DFT results

[rev-vdW-DF2//r²SCAN+rVV10] a-Al2O3 with a surface OH coverage of 7.2 per nm², reaction C4H10O3P* + H2 → BuPO3H2 + H* at a full inhibitor layer of butylphosphonic acid (bound by BuPO3H2 + OH* → PC4H10O3* + H2O; 5.4 per nm²), slab cell with a surface area of 1.11 nm² (remark: r2SCAN+rVV10 missed its lab check on layers' densities and losses; a higher saddle may lie on the way; one patch of a glass that a learned potential made; the reference surface relaxed to a lower form; the slab has a lower form): activation barrier (from the adsorbed state) = 1.84 eV, transition-state energy (relative to the separated reactants) = 1.76 eV
[DD-PBE0 on r²SCAN+rVV10 geometries] 8-formula-unit SrTiO3 perovskite supercell with 2 Zr substituted for Ti, one quasi-random cell, stress-free, space group Cc (remark: not checked against measurements): computed band gap = 3.89 eV
[rev-vdW-DF2] Ni in place of one Ti atom 1.3 Å below the Al-terminated γ-TiAl(110) surface, indices of the four-atom cell (remark: this method missed its lab check on pure metals): substitution energy (Ni taken from ferromagnetic solid Ni, Ti returned to solid Ti) = 0.16 eV, segregation energy (from the like site 4.2 Å deep, negative if this site is favored) = -0.09 eV
[rev-vdW-DF2] cyclo[C(CH2CH3)(SiH)CHCHCHCH]* to cyclo[C(CH2CH3)(Si)CHCHCHCH]* + H* over Ni-terminated δ-Ni2Si(100) (axes b < a < c): Si-H distance in the transition state (breaking bond) = 2.19 Å, magnitude of the transition state's imaginary frequency (rigid slab) = 327 cm-1, net Bader charge on the adsorbate in the transition state = 0.02 e, zero-point correction to the forward barrier = -0.04 eV